Simulation summary

PET-OMAD-S (machine-learned potential) gives ordered Al<sub>2</sub>SiSe<sub>0.5</sub>S<sub>0.5</sub> [Aem2] a shear modulus (VRH average) of 29.78 GPa, a VRH Young's modulus of 76.96 GPa, a Γ-point frequency of the computational cell's topmost phonon branch of 472.5 1/cm, an energy relative to the I-4 ordering of 28.97 meV per atom, an isotropic Poisson ratio (VRH) of 0.292 and a polycrystalline P-wave velocity of 6.314 km/s.
DFT (PBEsol) gives EuMgBi<sub>2</sub> [I4/mmm] a shear modulus (VRH average) of 26.23 GPa, a VRH Young's modulus of 64.11 GPa, an elastic constant C<sub>11</sub> of 80.66 GPa, an elastic constant C<sub>12</sub> of 33.23 GPa, an elastic constant C<sub>13</sub> of 23.63 GPa and an elastic constant C<sub>33</sub> of 43.90 GPa.
DFT (PBEsol) gives HgZnSTe [R3m] a shear modulus (VRH average) of 20.45 GPa, a VRH Young's modulus of 54.56 GPa, an elastic constant C<sub>11</sub> of 87.02 GPa, an elastic constant C<sub>12</sub> of 40.04 GPa, an elastic constant C<sub>13</sub> of 35.56 GPa and an elastic constant C<sub>33</sub> of 96.99 GPa.
HSE06 hybrid DFT predicts that Ca3HgO [Pm-3m] (on the lattice of Ca3ZnO) (remark: doubtful) has a shear modulus (VRH average) of 40.69 GPa, a VRH Young's modulus of 97.34 GPa, an elastic constant C<sub>11</sub> of 93.34 GPa, an elastic constant C<sub>12</sub> of 33.39 GPa, an isotropic Poisson ratio (VRH) of 0.196 and a polycrystalline P-wave velocity of 4.671 km/s.
SevenNet-0 (machine-learned potential) predicts that Sn2Ge3C [Cm] (remark: doubtful: it relaxed to a cell whose proportions differ from the given one's by over 8%) has a shear modulus (VRH average) of 15.69 GPa, a VRH Young's modulus of 43.15 GPa, an isotropic Poisson ratio (VRH) of 0.375, an empirical-model Hv of 2.370 GPa, a polycrystalline P-wave velocity of 3.692 km/s and a v<sub>t</sub> (polycrystal) of 1.651 km/s.
PET-OMat-S (machine-learned potential) gives CoNi<sub>5</sub> [Amm2] a shear modulus (VRH average) of 83.56 GPa, a VRH Young's modulus of 219.9 GPa, an isotropic Poisson ratio (VRH) of 0.316, a polycrystalline P-wave velocity of 5.867 km/s, a v<sub>t</sub> (polycrystal) of 3.044 km/s and a Debye characteristic temperature from elastic data of 458.7 K.
PET-MAD-S 1.6 (machine-learned potential) gives TiMoRu2 [P4/mmm] a shear modulus (VRH average) of 72.64 GPa, a VRH Young's modulus of 193.6 GPa, an elastic constant C<sub>11</sub> of 308.7 GPa, an elastic constant C<sub>12</sub> of 93.98 GPa, an elastic constant C<sub>13</sub> of 163.1 GPa and an elastic constant C<sub>33</sub> of 287.6 GPa.
SevenNet-l3i5+D3(BJ) (machine-learned potential) predicts that Ba2SiSSe3 [P21/m] has a shear modulus (VRH average) of 10.40 GPa, a VRH Young's modulus of 28.04 GPa, an isotropic Poisson ratio (VRH) of 0.348, a polycrystalline P-wave velocity of 3.078 km/s, a v<sub>t</sub> (polycrystal) of 1.487 km/s and a Debye characteristic temperature from elastic data of 162.3 K.
SevenNet-l3i5 (machine-learned potential) gives Ir<sub>7</sub>Al [I4/mmm] a shear modulus (VRH average) of 109.8 GPa, a VRH Young's modulus of 297.5 GPa, an elastic constant C<sub>11</sub> of 437.1 GPa, an elastic constant C<sub>12</sub> of 310.7 GPa, an elastic constant C<sub>13</sub> of 287.7 GPa and an elastic constant C<sub>33</sub> of 436.8 GPa.
PET-MAD-S 1.6 (machine-learned potential) predicts that Na<sub>2</sub>LiGaF<sub>6</sub> [Fm-3m] has a shear modulus (VRH average) of 35.46 GPa, a VRH Young's modulus of 89.48 GPa, an elastic constant C<sub>11</sub> of 108.1 GPa, an elastic constant C<sub>12</sub> of 39.77 GPa, an elastic constant C<sub>44</sub> of 36.34 GPa and an isotropic Poisson ratio (VRH) of 0.262.
PET-OMat-S+D3(BJ) (machine-learned potential) predicts that CsKLaBiS<sub>4</sub> [P2/m] has a shear modulus (VRH average) of 21.43 GPa, a VRH Young's modulus of 54.56 GPa, an isotropic Poisson ratio (VRH) of 0.273, a polycrystalline P-wave velocity of 3.887 km/s, a v<sub>t</sub> (polycrystal) of 2.171 km/s and a Debye characteristic temperature from elastic data of 232.6 K.
PET-OMat-S (machine-learned potential) predicts that CsNa2SbSe4 [I-42m] has a shear modulus (VRH average) of 5.77 GPa, a VRH Young's modulus of 15.43 GPa, an elastic constant C<sub>11</sub> of 32.44 GPa, an elastic constant C<sub>12</sub> of 15.60 GPa, an elastic constant C<sub>13</sub> of 9.97 GPa and an elastic constant C<sub>33</sub> of 16.75 GPa.